Simulation summary

clean Mo(110), 2,2,6,6-tetramethyl-3,5-heptanedione (enol) adsorbed, 1.54 nm² supercell; transition-state theory on rev-vdW-DF2//r2SCAN+rVV10 (remark: this method missed its lab check on desorption); Arrhenius activation energy for molecular desorption (250 °C): 2.73 eV; log10 of the rate coefficient for molecular desorption in s⁻¹ at 150 °C: -12.7; log10 of the rate coefficient for molecular desorption in s⁻¹ at 250 °C: -6.4; log10 of the rate coefficient for molecular desorption in s⁻¹ at 350 °C: -2.3; log10 of the rate coefficient for molecular desorption in s⁻¹ at 450 °C: 0.7
the reaction SiI2OC(CH3)(CHC(CH3)(O))* → acac* + SiI2* on Ni/Si-terminated NiSi(111), acac: acetylacetonate; r2SCAN+rVV10//rev-vdW-DF2 (remark: not checked against measurements; the surface itself rearranges; a bond is so stretched that an adsorbate may be little more than its pieces); energy of reaction with all species adsorbed separately: -0.53 eV